First-principles data

Crystal; System; Theory; Remark; Result
beta-Ga2O3 (010) (clean surface); "surface O atom (bonded to Ga, and to Hf of the adsorbate; 0.8 Å above the adsorbate-free surface's top heavy atom) beside the adsorbed product of the step HfCl4 → HfCl3* + Cl*, coverage 0.73 per nm²"; HSE06 ΔSCF on r2SCAN+rVV10 geometries; "its lab check passed, but had no case like this; the surface is metastable, as it has a lower form; the product may have lower forms"; "O 1s binding energy (referenced to the vacuum level of the adsorbate-free surface, calibrated to one measured line) 536.38 eV; O 1s core-level shift with respect to the substrate line 0.08 eV"
dissociation of adsorbed HCOOH into adsorbed CHOH and O on Ir(211); -; harmonic transition-state theory on rev-vdW-DF2; this method missed its lab check on barriers; "log₁₀ of the forward rate constant k_f (s⁻¹) at 200 °C 5.2; log₁₀ of the forward rate constant k_f (s⁻¹) at 300 °C 6.3; log₁₀ of the forward rate constant k_f (s⁻¹) at 400 °C 7.1; log10 k_b (s⁻¹ per site, unit coverages) at 300 °C 1.2; log10 of the reactive sticking coefficient at 300 °C -0.8"
bare (0001) face of ruthenium; reaction Si(OH)(OtBu)3 → Si(OH)(OtBu)2* + OtBu* (Si(OH)(OtBu)3 = tris(tert-butoxy)(hydroxy)silane), 1.01 nm² cell, gas at 10 Pa; transition-state theory on rev-vdW-DF2//r2SCAN+rVV10; "this method missed its lab check on sticking probabilities; crowded by its periodic images"; log k (base 10, k in s⁻¹) for the surface reaction from the adsorbed state at 250 °C 6.7
β-Ga2O3 (C2/m) with Sb on 4.17% of the Ga sites (1.6×10²¹ cm⁻³); periodic array of neutral dopants, site beside 6 O, at the undoped r2SCAN lattice, site symmetry m, no spin-orbit coupling; HSE06 on r2SCAN geometries; "not checked against measurements; another form is close in energy, and other methods may prefer it; the conduction band edge is ill-defined"; "energy shift on doping of the lowest component of the split conduction band minimum -1.761 eV; lowest-sublevel spectral weight of the split conduction band minimum (CBM) 35 %; E(2nd-lowest split CBM level, doped) − E_CBM(undoped) 0.531 eV; unfolded spectral weight of the second-lowest component of the split conduction band minimum 64 %"
decomposition of the AlF adsorbate to Al and F adatoms on tungsten (110); -; r2SCAN+rVV10//rev-vdW-DF2; the same calculation in rev-vdW-DF2 missed its lab check; "energy barrier for the surface reaction from the adsorbed initial state 1.22 eV; E_TS − E(gas-phase reactant) -1.99 eV"
the reaction CHCN* → CH* + CN* on Ni(111); -; RPBE//rev-vdW-DF2; -; energy barrier for the surface reaction from the adsorbed initial state 0.75 eV
polar orthorhombic (Pca2_1) ZrO2, Gd on 3.12% of cation sites, Ga on 3.12% of cation sites, compensating O vacancies on 1.56% of O sites; stress-free, one quasi-random Zr30GdGaO63 cell, uniform polarization reversal with oxygen crossing the cation planes, through Pbcm; HSE06 on r2SCAN+rVV10 geometries; 4f levels left out; computed electronic band gap (at the transition state) 4.96 eV
the reaction TiI4* + SiH3* → TiI3* + SiH3I* on Si/Ti-terminated Ti5Si3(0001); -; RPBE//rev-vdW-DF2; "this method puts whole depositions too far uphill; its magnetic state may differ from rev-vdW-DF2's; the program warned about an electronic state; an adsorbate has partly split"; ΔE of reaction with adsorbates at infinite separation -0.98 eV
amorphous Al2O3 with 7.2 OH per nm²; "MoO2Cl2 adsorbed on a full inhibitor layer of butyl(dimethylamino)dimethylsilane (bound by SiMe2(nBu)(NMe2) + H* → SiC6H15* + C2H7N; 2.7 per nm²), less one molecule per cell,, 1.11 nm² cell"; rev-vdW-DF2//r2SCAN+rVV10; "not checked against measurements; includes a rearrangement of the surface; one patch of a glass that a learned potential made; the reference layer relaxed to a lower form; the slab has a lower form"; non-dissociative adsorption energy (negative if bound) -0.74 eV
Al0.75Sc0.25N in the NaCl (B1) structure containing 8.33% yttrium on the metal sites; stress-free, one quasi-random Al32Sc12Y4N48 cell; HSE06 on r2SCAN+rVV10 geometries; the same calculation in r2SCAN+rVV10 missed its lab check; energy relative to the wurtzite phase 190.3 meV per formula unit
reaction Mo(N(CH3)2)3(NH2)* → Mo(N(CH3)2)2(NH2)* + N(CH3)2* on Mo/N-terminated β-Mo2N(001); -; r2SCAN+rVV10//rev-vdW-DF2; this method puts whole depositions too far uphill; ΔE of reaction with adsorbates at infinite separation -0.10 eV
amorphous Ga-Zn oxide (Ga:Zn = 1:1); "O atom (bonded to 2 Ga and 1 Zn; 2.49 Å from the defect) at interstitial H (charge -1; as H on metal; nearest metals Zn at 1.6 Å, Ga at 2.2 Å, Ga at 2.4 Å, Ga at 2.9 Å and Ga at 3.0 Å)"; r²SCAN; "not checked against measurements; a learned potential made the glass; usually not the lowest form at this charge; without the cell's charged background, about 0.2 eV higher per unit of positive charge; with the core hole its sign may differ"; "O 1s binding energy shift in the initial-state approximation, relative to the O mean in the pristine film -0.31 eV; O 1s binding energy shift in the initial-state approximation, relative to the same atom without the defect -0.07 eV"
reaction CH3C* → CH3* + C* on Si-terminated TiSi(210) (axes b < c < a); -; optB88-vdW//rev-vdW-DF2; the same calculation in rev-vdW-DF2 missed its lab check; energy barrier for the surface reaction from the adsorbed initial state 2.02 eV
perovskite CaTiO3 with 4 La for Ca and 4 Ga for Ti in 8 formula units; one quasi-random cell, stress-free, space group P1; GGA-PBEsol; not checked against measurements; "lowest zone-centre optical mode frequency (40-atom cell, LO–TO splitting neglected) 70 1/cm; highest optical phonon frequency at q = 0 (40-atom cell, no non-analytical correction) 768 1/cm"
gaseous B(SH)2; name: bis(sulfanyl)boron; binary-encounter-Bethe (BEB) theory on Hartree-Fock orbitals with an ωB97M-V threshold; not checked against measurements; "total electron-impact ionization cross section Q_ion(50 eV) 9.62 Å²; total electron-impact ionization cross section Q_ion(70 eV) 9.76 Å²; total electron-impact ionization cross section Q_ion(100 eV) 9.13 Å²; total electron-impact ionization cross section Q_ion(200 eV) 6.83 Å²; total electron-impact ionization cross section Q_ion(500 eV) 3.82 Å²; total electron-impact ionization cross section Q_ion(1000 eV) 2.27 Å²"
oxygen interstitial in low-density a-InGaZnO4 with a density of 4.75 g cm⁻³; at a site where it rests at charge 0 as a peroxide ion, with O bonded to Zn at 2.01 Å, In at 2.25 Å, and O bonded to Ga at 1.90 Å, In at 2.27 Å; HSE; "a learned potential made the glass; not checked against measurements, and a related check on crystals missed; the RPA puts such levels lower in energy; one site in one model"; (-2/0) thermodynamic transition level below the conduction band edge 0.99 eV
the gas-phase dissociative electron attachment e⁻ + (CH2SiH3)2 → CH2SiH3⁻ + CH2SiH3; parent molecule: 1,4-disilabutane; PBE0-D3(BJ)//ωB97X-D3(BJ); not checked against measurements; E_th (thermochemical, 0 K) 2.55 eV
rutile TiO2/GeO2 (100) superlattice; 1 and 3 cation planes in turn, stress-free, space group P2/m, the ideal rutile cell's axes, single domain at 0 K and fixed strain; GGA-PBEsol; "the same calculation in r2SCAN+rVV10 missed its lab check; undoped rutile TiO2 comes out much too soft"; "average static permittivity ⟨ε_s⟩ 44.5; out-of-plane static relative permittivity 21.0; zero-frequency relative permittivity along a 21.0; zero-frequency dielectric constant for E ∥ b 23.3; zero-frequency relative permittivity for E ∥ c 89.0"
gaseous SnMe3F; name: fluorotrimethyltin; r2SCAN-D4//ωB97X-D3(BJ); "not checked against measurements; the ion is at best metastable; a dipole-bound anion wouldn't show in this basis"; EA_ad -0.08 eV
gaseous TeF5; name: tellurium pentafluoride; CCSD(T)//ωB97X-D3(BJ); not checked against measurements; "vertical ionization energy 11.76 eV; AIE 10.43 eV; vertical electron affinity 4.15 eV; vertical electron detachment energy of the anion 5.98 eV"
reaction Rh(C2H4)2Cp(g) + 15/2 H2(g) → Rh(s) + 2 C2H4(g) + 5 CH4(g); -; CCSD(T) with measured sublimation enthalpies; -; Δ_rH(298 K) -5.13 eV
Ca–Os pair (neutral atoms, isolated); lowest electronic state found, classical scattering by the repulsive part of the potential, Os striking Ca at rest, by laboratory energy; scalar-relativistic r2SCAN; not checked against measurements; "nuclear stopping cross section at 575 eV 671 eV Å²; nuclear stopping cross section at 1724 eV 1300 eV Å²; nuclear stopping cross section at 5746 eV 2450 eV Å²; nuclear stopping cross section at 17239 eV 3870 eV Å²"
otherwise H-terminated Ge(001)-(2×1); "reaction SiH2* → Si* + H2(g) (elimination from an adsorbed fragment; the group's H leaves with one of its own H atoms) bridging the two atoms of one dimer (Ge and Ge), 2.56 nm² cell"; HSE06-D3(BJ)//r2SCAN+rVV10; not checked against measurements; "overall reaction energy, products separated 1.46 eV; reaction energy to the adsorbed products, before desorption 1.40 eV; desorption energy of the gaseous product 0.06 eV"
α-cristobalite SiO2 (101) with silanol number α_OH = 4.9 nm⁻² (single silanols); "O atom (in C2H7O2Si; bonded to H and O; accepting an H bond from O, donating an H bond to O) of the adsorbed product of the step O-SiMe2(NMe2)* + H2O2 → O-SiMe2(OOH)* + HNMe2 (earlier: SiMe2(NMe2)2 binds at O-H and loses NMe2 as HNMe2), coverage 0.61 per nm²"; r2SCAN ΔSCF on r2SCAN+rVV10 geometries; "its lab check passed, but had no case like this; the product may have lower forms; less sure, as electrons probably drifted into a level that the hole pulls down"; "O 1s binding energy (referenced to the vacuum level of the adsorbate-free surface, calibrated to one measured line) 539.28 eV; O 1s core-level shift with respect to the substrate line 1.31 eV; final-state component of the O 1s CLS (referenced to the substrate line) -0.05 eV"
gas-phase dissociative ionization e⁻ + InBr3(py) → InBr2(py)⁺ + Br + 2 e⁻; py: pyridine; r2SCAN-D4//ωB97X-D3(BJ); not checked against measurements; E_th (thermochemical, 0 K) 9.85 eV
the gas-phase dissociative ionization e⁻ + SnH(OMe)3 → Sn(OMe)3⁺ + H + 2 e⁻; -; B2GP-PLYP-D3(BJ)//ωB97X-D3(BJ); not checked against measurements; E_th (thermochemical, 0 K) 10.42 eV
sinoite (disilicon dinitride oxide); Ce substituting for Si (Ce_{Si}); r2SCAN with HSE06 band edges; "such peaks were too low in GaN; not checked against measurements"; emission peak energy for radiative hole capture in charge state -1 2.92 eV
gaseous HfCl3I; name: trichloroiodohafnium; ωB97M-V//ωB97X-D3(BJ); -; "cation relaxation energy (E_relaxed − E_neutral geometry) -0.41 eV; change in anion energy upon geometry optimization from the neutral structure -0.53 eV"
rutile TiO2 with 1 Ti replaced by Zn and 1 oxygen vacancy in a supercell of 12 formula units; lowest arrangement found, stress-free, space group Pm; GGA-PBEsol; not checked against measurements; "lowest zone-centre optical mode frequency (35-atom cell, LO–TO splitting neglected) 33 1/cm; highest optical phonon frequency at q = 0 (35-atom cell, no non-analytical correction) 852 1/cm"
polar Pca2₁ orthorhombic ZrO2; clamped to the polar phase's (001) plane at 0% biaxial strain, in its own lowest orientation; r²SCAN; not checked against measurements; "shortest cell edge in the pseudocubic setting 5.072 Å; length of the middle pseudocubic axis 5.097 Å; pseudocubic long-axis length 5.286 Å"
e + Ga(OAc) → Ga+ + OAc- + e (ion-pair production, gas phase); -; r2SCAN-D4//ωB97X-D3(BJ); not checked against measurements; E_th (thermochemical, 0 K) 7.72 eV
CH3CH2CH2CH adsorbed on Co/Si-terminated CoSi(100); -; rev-vdW-DF2; -; "minimum adsorbate–surface C–Si distance 1.86 Å; minimum adsorbate–surface C–Co distance 2.02 Å; minimum adsorbate–surface H–Co distance 1.68 Å; longest C-C bond length in the adsorbate 1.53 Å; C–H bond length in the adsorbate 1.21 Å"